Calculated properties

| compound | case | theory | local magnetic moment in the atomic spheres of the H at 2.26 fs [Bohr magnetons] | local magnetic moment in the atomic spheres of the H at 5.28 fs [Bohr magnetons] | local magnetic moment in the atomic spheres of the H at 9.8 fs [Bohr magnetons] | local magnetic moment in the atomic spheres of the H at 16.14 fs [Bohr magnetons] |
|---|---|---|---|---|---|---|
| Ge(100)-(2×1) where each dimer bears one SH on one atom and one H on the other, the SH all on the same side of the row | recoil ejection of H from the surface, 1.28 nm² slab at 0 K, H launched at 3.314 eV along the outward normal from 0.89 Å below the top atom, 1 bond to substrate Ge, single run | r²SCAN molecular dynamics | 0.00 | 0.00 | 0.33 | 0.36 |